{"compound": "CdInPSe", "space_group": "R3m", "method": "PET-MAD-S 1.6 (machine-learned potential)", "volume [Å^3/atom]": 27.1}
{"compound": "Sc5C", "space_group": "R-3m, #166", "method": "r2SCAN meta-GGA", "volume [Å^3/atom]": 21.6}